DFT results

| Formula | System | Theory | Remark | Result |
|---|---|---|---|---|
| first transition state of Al-N bond breaking in the aqueous etching of AlN by H₂SO₄ (modeled with the Al(OH)₂(H₂O)-NHAl(OH)₂(H₂O) cluster) | 3 further explicit waters, etchant at 1 mol/L, its parts already together, a path on which the metal first binds the new group; at this point: Al-O forms and H transfer | B3LYP-D4/C-PCM | - | Al-N bond distance (bond to the leaving group) 1.904 Å; absolute value of the imaginary frequency 63 cm^-1; internuclear distance of the nascent Al–O bond 2.816 Å; angle between the incoming and leaving groups at the reaction center 79 deg |
| loss of chlorine from Al(N(CH₃)₂)2Cl* to form Al(N(CH₃)₂)2* and Cl* on aluminum-terminated RuAl(100) | - | r²SCAN+rVV10//rev-vdW-DF2 | the same calculation in rev-vdW-DF2 missed its lab check | transition-state energy relative to the adsorbed reactant 0.84 eV; transition-state level on the energy profile, with the gas-phase reactant as zero -2.53 eV |